Calculated properties

## SiH4(a) → SiH3(a) + H(a) on Si-terminated t-WSi2(112) predosed to a coverage of 18.5 W atoms/nm², 1.24 nm² of surface per periodic cell
rev-vdW-DF2 results
remark: not checked against measurements; an adsorbed state may be short-lived; it may split as it lands; the layer is metastable
ΔE of reaction with adsorbates at infinite separation: -1.10 eV